First-principles data

GGA-PBEsol run on Ni4Al (space group Imma, No. 74) finished: volume = 11 Å³ per atom
GGA-PBEsol run on La2Ag4AlCdIn2 (space group P4mm, No. 99) finished: volume = 23 Å³ per atom
PET-OMat-S (machine-learned potential) run on C14 Laves phase LuRe2 finished: volume = 18 Å³ per atom
HSE run on ZrTa2MoC3 (space group Cm, No. 8) finished: volume = 12 Å³ per atom
PET-OMat-S (machine-learned potential) run on ZrTaNbN (space group P4/nmm) finished: volume = 16 Å³ per atom
PET-OMAD-S (machine-learned potential) run on BeMg2Te2Se (space group Cm, No. 8) finished: volume = 27 Å³ per atom
HSE run on SrIrRh2In4 (space group C2/m, No. 12) finished: volume = 22 Å³ per atom
SevenNet-l3i5 (machine-learned potential) run on Sr4Ca4SiGe3 (space group I4mm, No. 107) finished: volume = 32 Å³ per atom